At the r2SCAN+rVV10 level, Ba$_6$Sb$_2$AsSe (P2$_1$/c) shows a net magnetic moment μ of 0.10 μB per atom.
According to r2SCAN, CrNi$_2$ (C2/m) has a net magnetic moment μ of 0.13 μB per atom.
According to r2SCAN, Li$_3$Ce$_2$PaS$_6$ (C2/m) has a net magnetic moment μ of 0.33 μB per atom.
At the r2SCAN level, La2AgSi (P21/m) shows a net magnetic moment μ of 0.22 μB per atom.
According to r2SCAN, VFeNiRh (Pmmm) has a net magnetic moment μ of 0.45 μB per atom.
According to r2SCAN+U, Sr$_4$Cr$_3$O$_{10}$ (I4/mmm) has a net magnetic moment μ of 0.00 μB per atom.
At the r2SCAN level, NbCrPt$_6$ (P4/mmm) shows a net magnetic moment μ of 0.46 μB per atom.
At the r2SCAN level, Na$_4$ScPu$_3$S$_8$ (R$\bar{3}$m) shows a net magnetic moment μ of 0.94 μB per atom.
According to r2SCAN, Fe$_5$Ni$_6$Ga (Immm) has a net magnetic moment μ of 1.52 μB per atom.
According to r2SCAN, Rb$_4$RhO$_4$ (I4/m) has a net magnetic moment μ of 0.00 μB per atom.
According to r2SCAN, MoNiPt$_6$ (C2/m) has a net magnetic moment μ of 0.19 μB per atom.
At the r2SCAN+U level, V$_2$O$_3$F (Amm2) shows a net magnetic moment μ of 0.50 μB per atom.
According to r2SCAN, Ti$_6$Co$_5$Pt (Immm) has a net magnetic moment μ of 0.50 μB per atom.
At the r2SCAN+U+rVV10 level, MoF4 (P42/mnm) shows a net magnetic moment μ of 0.00 μB per atom.
At the r2SCAN level, Ba2CaCu2HgO6 (P4/mmm) shows a net magnetic moment μ of 0.00 μB per atom.
At the r2SCAN+U level, Ac$_2$NiOsO$_8$ (P$\bar{1}$) shows a net magnetic moment μ of 0.00 μB per atom.
At the r2SCAN level, Y$_4$InSnO (Cmcm) shows a net magnetic moment μ of 0.11 μB per atom.
According to r2SCAN, Ce3FeInS7 (P63) has a net magnetic moment μ of 0.17 μB per atom.
According to r2SCAN, Ta$_2$CrFe (Cmcm) has a net magnetic moment μ of 0.30 μB per atom.
At the r2SCAN level, Ni$_7$SnAs$_2$ (I4/mmm) shows a net magnetic moment μ of 0.00 μB per atom.
According to r2SCAN, V$_8$Ga$_2$C$_3$N$_3$ (P$\bar{3}$m1) has a net magnetic moment μ of 0.00 μB per atom.
According to r2SCAN+U, BaMg$_{30}$NiO$_{32}$ (P4/mmm) has a net magnetic moment μ of 0.00 μB per atom.
According to r2SCAN, Mn$_4$GeP (Pnma) has a net magnetic moment μ of 0.27 μB per atom.
At the r2SCAN level, Co$_3$CrN$_4$ (I$\bar{4}$2m) shows a net magnetic moment μ of 0.13 μB per atom.